DFT results

With transition-state theory on optB88-vdW//r2SCAN+rVV10, we obtain for (cyclopentadienyl)tris(dimethylamido)hafnium adsorbed on a full inhibitor layer of butanoic acid (bound by nPrCOOH → C4H7O* + O* + ½ H2; 4.0 per nm²), less one molecule per cell, on bare W(110) (1.48 nm² cell, gas at 10 Pa) (remark: not checked against measurements; with estimated vibrations) a log10 θeq of the intact molecule at 250 °C, neglecting reactions of -4.0.

With HSE, we obtain for C replacing Al in alpha-Al2O3 (space group R-3c) (lowest-energy configuration for each charge state) (remark: not checked against measurements) a ΔE^f (q = +1, EF = Ev, hydrostatic, ΔV/V0 = -1.5%) of 52 meV, a ΔE^f (q = +1, EF = Ev, hydrostatic, ΔV/V0 = +1.5%) of -62 meV, a change in defect formation energy at -2% biaxial strain in the (001) plane for charge state +1, with the Fermi level at the VBM of -81 meV, a change in defect formation energy at +2% biaxial strain in the (001) plane for charge state +1, with the Fermi level at the VBM of 214 meV, a change in defect formation energy at -1% strain under uniaxial stress along [100], charge state +1, Fermi level at the VBM of -10 meV and a change in defect formation energy at +1% strain under uniaxial stress along [100], charge state +1, Fermi level at the VBM of 41 meV.

Calculations on scission of the bond to H in gaseous CH3CF=CH2 yielding CH3CFCH (parent molecule: 2-fluoropropene) with CCSD(T)//ωB97X-D3(BJ) (remark: not checked against measurements) yield a bond dissociation energy (BDE) at 0 K of 4.90 eV.

Calculations on Ga(NMe2)3 adsorbed on amorphous InGaZnO4 with 6.9 OH per nm² (molecular adsorbate, areal density 0.86 nm⁻²) with r2SCAN+rVV10 (remark: one small patch, and a learned potential made the glass; the surface is metastable, as it has a lower form; a bond of the surface opens) yield a shortest adsorbate–surface N–Ga distance of 2.00 Å, a shortest adsorbate–surface Ga–O distance of 1.85 Å, an O-H(surf)···N hydrogen bond length (shortest, H···N) of 1.46 Å, a largest Δr(Ga–N) upon adsorption of 0.185 Å and a largest Δr(C–N) upon adsorption of 0.039 Å.